Calculated properties

| Crystal | Symmetry | System | Functional | Result | measured |
|---|---|---|---|---|---|
| O5 Sb1 Ta1 | Cmcm | under 4.5 GPa | DFT (PBE) | volume per atom 17.6 Å³ per atom | - |
| cubic LaAlO3 | - | - | DFT-LDA | calculated bandgap 3.48 eV | LaAlO3 (perovskite, R-3c): band gap 5.6 eV |
| Hf1 Nb1 O4 | Cmmm | - | MACE-MPA-0 (machine-learned potential) | E_f -3.10 eV per atom | - |
| ordered AgTa0.5Nb0.5O3 | C2 | - | DFT (PBEsol) | volume per atom 16.0 Å³ per atom | - |
| Cu2 Mg1 Pb1 Te4 | I-4 | - | DFT (PBE) | volume per atom 31.7 Å³ per atom | - |
| cubic PbTiO3 | Pm-3m | optimized from Pm-3m input geometry | PBE+U | incompressibility 178 GPa | PbTiO3 (P4mm): bulk modulus 81.56 GPa |
| Co1 Cu1 P1 Sb1 | P3m1 | - | DFT-LDA | volume per atom 15.1 Å³ per atom | - |
| ordered Hf0.25Zr0.75S0.5Se1.5 | Pm | ε_[010] = +3%, uniaxial | PBE+D3(BJ) | maximum distance from Hf to its first-shell neighbors 2.705 angstrom; average lateral strain -0.550 % | - |